Simulation summary

* clean Si(001) 2×1, reaction PH2C(CH3)3(g) → PHC(CH3)3* + H* (dissociative adsorption) at neighbouring atoms of two dimers in one row (bare Si and bare Si), A = 2.36 nm² per surface cell: r2SCAN+rVV10 (remark: this method missed its lab check on barriers; the path was followed in a higher electronic state) surface reaction barrier from the adsorbed reactant, E_act 0.54 eV, TS energy vs. separated reactants -1.28 eV, reverse reaction barrier 1.06 eV
* Pca2₁ ZrO₂ with Lu on 12.5% and Nb on 12.5% of the cation sites, 0 GPa, Zr₂₄Lu₄Nb₄O₆₄ quasirandom supercell, single configuration: r2SCAN+rVV10 (remark: not checked against measurements) orientationally averaged ε_∞ 5.15
* amorphous indium zinc oxide (5:1 In:Zn) with one O replaced by F, O site, d(O–Zn) = 1.97, 2.01 Å and d(O–In) = 2.16, 2.18 Å in the pristine structure: HSE06 (relaxed in HSE06) (remark: a learned potential made the glass; not checked against measurements; one site in one model) (+1/−1) charge transition level below the CBM -1.25 eV
* InMe3 adsorbed on α-cristobalite SiO2(101) with 2.4 OSiMe3 and 2.4 OH per nm², associative (non-dissociative) adsorption at 0.61 nm⁻²: RPA@PBEsol//r2SCAN+rVV10 (remark: not checked against measurements; distant slab atoms move, so it may depend on the cell's size; one of several forms of this termination) energy of adsorption, negative when adsorption is favorable -0.36 eV
* gas-phase reaction In(OiPr) → InH + Me2CO: ωB97M(2)//ωB97M-V (remark: not checked against measurements; the saddle lies below the separated products) single-step barrier height in enthalpy at 298 K 122.2 kJ mol⁻¹
* gas-phase dissociative electron attachment e⁻ + ZnMe(SiMe3) → ZnMe + SiMe3⁻: ωB97M-V//ωB97X-D3(BJ) (remark: not checked against measurements) reaction threshold energy from thermochemistry at 0 K 2.04 eV
* Si dangling bond (backed by three Si) with added OH near the interface of nitrided SiO2 on Si(001), distance from interface 1 into the Si: 1.4 Å: HISS (remark: one site in one model; the site was built around H, so may be tight; a lower structure may be missing; not checked against measurements) passivation reaction energy (negative if exothermic) exchanging atoms with O2 molecules and H2 molecules (Fermi level at mid-gap of Si) -4.49 eV, H₂O passivation energy E_pass with 1/2 H₂ evolved (E_F = E_v + E_g/2 of Si, exothermic if negative) -1.73 eV
* N on Si's site near the interface of HfO2/SiO2 on Si0.75Ge0.25(001) strained to Si, depth 2.7 Å in Si₀.₇₅Ge₀.₂₅ from interface 1, upper Si₀.₇₅Ge₀.₂₅(001)/SiO₂ interface: hybrid DFT (HSE06) (remark: one site in one model; this method missed its lab check) E(0/-1) − E_V, with E_V of Si₀.₇₅Ge₀.₂₅ 0.54 eV
* bare Cu(111), reaction C4H10N* + H2O → BuNH2 + OH* at a full inhibitor layer of butylamine (bound by BuNH2 → C4H10N* + ½ H2; 6.1 per nm²), 1.48 nm² cell: optB88-vdW//r2SCAN+rVV10 (remark: r2SCAN+rVV10 missed its lab check on layers' densities and losses) energy of the adsorbed products relative to the separated reactants -0.32 eV, ΔE_rxn (separated reactants → separated products) 0.50 eV, ΔE_des (gaseous product) 0.82 eV
* the aqueous cleavage of the Si-Si bond of SiH2(OH)-SiH2PH2 (a cluster model of phosphorus-doped silicon) by HF2⁻, 3 further explicit waters, etchant at 1 mol/L, associative path: DLPNO-CCSD(T)/CBS//B3LYP-D4 plus ωB97M-V/SMD solvation (remark: this method missed its lab check; the change with temperature is unreliable) log10 of the pseudo-first-order Eyring rate constant per bond in s⁻¹ at 80 °C and 1 mol/L etchant 0.0
* MoSi2 (I4/mmm), C11b structure, in hydrostatic tension: DFT (r2SCAN) separation r(Si–Si) of the neighboring atoms pulled apart most on loading to 10% mean linear strain 2.963 Å, separation r(Si–Si) of the neighboring atoms pulled apart most on loading to 12% mean linear strain 3.055 Å, separation r(Si–Si) of the neighboring atoms pulled apart most on loading to 14% mean linear strain 3.184 Å
* 4H-SiC (P6₃mc), P_Si-C_Si pair, 4H polytype, charge +1, C1 symmetry, local vibrational mode: the 6th highest of 7, mostly of atoms other than the defect's C and P, in a phonon gap: DFT (r2SCAN) (remark: its lab check passed, but had no case like this) vibrational frequency in the harmonic approximation 688 1/cm, ω_harm (¹²C → ¹³C at the defect's C) 685 1/cm, harmonic vibrational frequency with carbon-13 substituted for carbon-12 at a neighboring site 1.68 Å from the defect's carbon atom 676 1/cm
* amorphous indium gallium zinc oxide with an atomic ratio of In:Ga:Zn = 1:3:6, Zn atom (bonded to 4 O; 3.31 Å from the defect) at an O vacancy holding one H (charge +1; as H on metal; the missing O was bonded to 2 Ga and 2 Zn; nearest metals Ga at 1.9 Å, Zn at 2.1 Å, Zn at 2.5 Å, Ga at 3.0 Å and Zn at 3.1 Å): DFT (r2SCAN) (remark: not checked against measurements; a learned potential made the glass; without the cell's charged background, about 0.2 eV higher per unit of positive charge; with the core hole its sign may differ) initial-state contribution to the Zn 1s binding energy shift from the average over Zn atoms in the defect-free film -0.19 eV, defect-induced initial-state shift in the Zn 1s binding energy of the same atom -0.16 eV
* cleavage by F⁻ in water of the Si–N bond of a corner SiH-NH unit in the silicon nitride cage cluster Si₄(NH)₆ with its remaining corners capped by H, associative attack at 1 molar etchant, with 3 more water molecules included explicitly: PBE0-D3(BJ)/SMD//B3LYP-D4 (remark: this method missed its lab check; in ωB97M-V/SMD it lies below a neighboring minimum, so is no barrier from that side) TS3 free energy vs. free reactants (Si-N bond rupture, 25 °C) 30.6 kJ mol⁻¹
* surface-fluorinated wurtzite ZnO(10-10), θ(F) = 11.9 nm⁻², ligand transfer F* + Hhfac → hfac* + HF, which hands hfac to a top Zn atom (originally bonded to 4 F and 1 O), surface area of 1.34 nm² per cell: RPBE//r2SCAN+rVV10 (remark: r2SCAN+rVV10 missed its lab check on barriers; a lower path may exist; the saddle may be that of another motion; the surface is metastable, as it has a lower form) forward activation barrier starting from the adsorbed reactant -0.04 eV, E_TS relative to the separated reactants 0.63 eV, activation energy of the reverse reaction, measured from the adsorbed products -0.34 eV, effective activation energy E_a,eff (largest uphill climb from any state to a later one, desorption included) 0.97 eV
* amorphous TiO2 with 4.1 OH per nm², reaction AcOH → OAc* + H* (by O-H scission; AcOH = acetic acid), 1.46 nm² cell: ωB97M-V//r2SCAN+rVV10 (remark: not checked against measurements; one patch of a glass that a learned potential made) energy of the adsorbed products relative to the separated reactants -1.23 eV